Computed values

DD-PBE0 on HSE06 geometries gives a substitutional calcium impurity at the aluminum site paired with a copper interstitial defect in alpha-Al<sub>2</sub>O<sub>3</sub> [R-3c] (charge +1, spin 1/2, about C1 symmetry, nucleus: O with 4 Al at 1.88 to 2.09 Å and 1 Cu at 2.02 Å, 2.02 Å from the atom with the most spin) an a<sub>iso</sub>(¹⁷O) of -12.9 MHz, an electron–nuclear dipolar coupling constant T for ¹⁷O (A∥ = A<sub>iso</sub> + 2T) of -6.18 MHz, a nuclear quadrupole coupling constant of ¹⁷O of 1.79 MHz and a spin density integrated over the atom's Voronoi cell of 0.026 electrons. HSE06 predicts that a substitutional silicon impurity at the hafnium site paired with a copper interstitial defect in m-HfO<sub>2</sub> (charge 0, spin 1/2, about C1 symmetry, nucleus: O with 1 Si at 1.64 Å and 2 Hf at 2.10 to 2.17 Å, 3.36 Å from the atom with the most spin) has an a<sub>iso</sub>(¹⁷O) of -32.8 MHz, an electron–nuclear dipolar coupling constant T for ¹⁷O (A∥ = A<sub>iso</sub> + 2T) of -6.27 MHz, a nuclear quadrupole coupling constant of ¹⁷O of -2.79 MHz, a η<sub>Q</sub> of 0.69, a spin density integrated over the atom's Voronoi cell of 0.037 electrons and a N<sub>s</sub>↑ − N<sub>s</sub>↓ in the atom's PAW sphere of 0.004 electrons.